First-principles data

compound; space group; theory; remark; result
Ba₂Mg₂Sb₃; C2/m; r²SCAN+SOC; The undoped crystal's own electrons and holes change the coefficient by 10 μV/K or more up to 10¹⁸ per cm³ at 600 K and up to 10¹⁹ at 900 K, and the second set's often at heavier doping and lower temperature too. Those values hang on the gap, and on giving electrons and holes the same relaxation time. r2SCAN usually makes a gap too narrow. HSE06 gives these bands a gap of 0.68 eV; undoped Seebeck coefficient (third, 900 K) -2 μV/K
Cu₃AsO₄; I-42m; HSE06+SOC; -; "undoped Seebeck coefficient (300 K) -545 μV/K; undoped Seebeck coefficient (600 K) -281 μV/K; undoped Seebeck coefficient (900 K) -202 μV/K"
Sr5Mo2N7; P-1; HSE06+SOC; -; "undoped Seebeck coefficient (best conducting, 900 K) -956 μV/K; undoped Seebeck coefficient (second, 900 K) -880 μV/K; undoped Seebeck coefficient (third, 900 K) -1224 μV/K"
Ba4BiAsO; I4mm; HSE06+SOC; -; undoped Seebeck coefficient (300 K) -13 μV/K